strained cells' stresses (r2SCAN+rVV10) run on tetragonal CuCd2GaTe4 (space group I-42m, no. 121) finished: AMSET input longitudinal modulus = 74 GPa
strained cells' stresses (r2SCAN) run on orthorhombic ZnAl2GeN4 (space group Pmn21, no. 31), temperature: 900, bands: hse06, carriers: electrons, doping: 19 finished: AMSET input longitudinal modulus = 355 GPa
strained cells' stresses (r2SCAN) run on ternary skutterudite Ge3Ir2S3 finished: AMSET input longitudinal modulus = 250 GPa
strained cells' stresses (r2SCAN) run on tetragonal MgHgSi2P4 (space group I-4, no. 82) finished: AMSET input longitudinal modulus = 139 GPa
strained cells' stresses (r2SCAN+rVV10) run on tetragonal CaCu2O4 (space group I41/a, no. 88) finished: AMSET input longitudinal modulus = 218 GPa
strained cells' stresses (r2SCAN+D4) run on alpha-GeSe (space group Pnma, no. 62), temperature: 300, bands: hse06, carriers: holes, doping: 19 finished: AMSET input longitudinal modulus = 52 GPa
strained cells' stresses (r2SCAN) run on Mg2ZnBN3 (space group P63/mmc) finished: AMSET input longitudinal modulus = 181 GPa
strained cells' stresses (r2SCAN) run on wurtz-stannite Ag2CdSiS4 finished: AMSET input longitudinal modulus = 82 GPa
strained cells' stresses (r2SCAN) run on monoclinic Ge3AsP2 (space group C2/m, no. 12) finished: AMSET input longitudinal modulus = 51 GPa
strained cells' stresses (r2SCAN) run on rhombohedral LiSbTeO6 (space group R3, no. 146), temperature: 600, bands: hse06, carriers: electrons, doping: 19 finished: AMSET input longitudinal modulus = 280 GPa
DFT-r2SCAN run on zinc-blende MgTe, temperature: 600, carriers: electrons, doping: 19 finished: AMSET input longitudinal modulus = 61 GPa
strained cells' stresses (r2SCAN+rVV10) run on orthorhombic LaBiSe3 (space group Cmcm, no. 63) finished: AMSET input longitudinal modulus = 101 GPa
strained cells' stresses (r2SCAN) run on cubic BiRhTe (space group P213, no. 198) finished: AMSET input longitudinal modulus = 182 GPa
strained cells' stresses (r2SCAN+rVV10) run on tetragonal MgZn3Te4 (space group I-42m, no. 121) finished: AMSET input longitudinal modulus = 76 GPa
strained cells' stresses (r2SCAN+rVV10) run on Rb2MgTe2 (space group Ibam) finished: AMSET input longitudinal modulus = 28 GPa
strained cells' stresses (r2SCAN+rVV10) run on triclinic Y7Cu3Te12 (space group P1, no. 1) finished: AMSET input longitudinal modulus = 72 GPa